DD-RSH-CAM gives C on W's site in 2H-WS2 [P63/mmc] a highest stable charge of 0.00 e and a lowest stable charge of -2 e.
DFT (r2SCAN) predicts that Pd [Fm-3m] (in shear on (111) along [11-2], other stresses relaxed) (remark: a lower, probably false magnetic state was set aside) has a volume change (at 17.5% shear strain) of 0.4 %, a volume change (at 18.4% shear strain) of 0.5 %, a volume change (at 19.2% shear strain) of 0.5 %, a volume change (at 21% shear strain) of 0.6 % and a volume change (at 24.5% shear strain) of 0.7 %.